First-principles data

Formula	Symmetry	Theory	Average volume per atom [Å³/atom]
monoclinic Ca2ZnNSb	P21/m, No. 11	MACE-MPA-0 (machine-learned potential)	21.9
AgCu4Zn5	P4/mmm	DFT-PBEsol	12.9
orthorhombic Pt5In2	Cccm, No. 66	DFT-r2SCAN	17.1
monoclinic ordered Zr0.5Ti0.5S2	P2/m, No. 10	rev-vdW-DF2	20.6
K4AuCuP2	C2/m	AM05+U	26.8
monoclinic Cu2Sb2S5	C2/m, No. 12	rVV10	22.7
orthorhombic Pt2CuAl	Pmmm, No. 47	mBEEF	13.3
tetragonal LaYSbO4I	I4/mmm, No. 139	SevenNet-l3i5 (machine-learned potential)	18.9